DFT results

OH-terminated amorphous SiO2 (4.1 OH nm⁻²), reaction O-H* + HfCp(NMe2)3 → O-Hf(C5H5)(NMe2)2* + HNMe2 (HfCp(NMe2)3 = (cyclopentadienyl)tris(dimethylamido)hafnium) at a full inhibitor layer of butyltrihydroxysilane (bound by Si(nBu)(OH)3 + H* → SiC4H11O2* + H2O; 2.8 per nm²), less one molecule per cell,, 1.45 nm² supercell, gas pressure 10 Pa by transition-state theory on ωB97M-V//r2SCAN+rVV10 (remark: not checked against measurements; one patch of a glass that a learned potential made; the slab has a lower form; with estimated vibrations) => log10 of the net rate per site in s⁻¹ at 150 °C, for this reaction in the absence of competing ones 4.1, log10 of the net rate per site in s⁻¹ at 250 °C, for this reaction in the absence of competing ones 4.1, log10 of the net rate per site in s⁻¹ at 350 °C, for this reaction in the absence of competing ones 3.9